Computed values

α-Al<sub>2</sub>O<sub>3</sub> [R-3c], Na dopant on an Al site (Na<sub>Al</sub>), spin-1 center in the 0 charge state, symmetry close to C1 / r2SCAN on HSE06 geometries / total spin population on the Al atoms: -0.03 electrons / total spin population on the Na atoms: 0.02 electrons / total spin population on the O atoms: 2.00 electrons
w-AlN, N–Ge complex (N<sub>i</sub>–Ge<sub>Al</sub>), Q = -1, S = 1/2, point group ~Cs / HSE06 hybrid DFT (remark: this charge is never the stable one) / total spin population on the Al atoms: 0.17 electrons / total spin population on the Ge atoms: 0.32 electrons / total spin population on the N atoms: 0.52 electrons